{"formula": "15R-ZnS", "case": "vacancy on the sulfur sublattice, 3a (0, 0, 0.58)", "xc": "r²SCAN with HSE06 band edges", "photoluminescence linewidth at 300 K for recombination of a valence-band hole with the defect in charge state +1 [eV]": 0.59}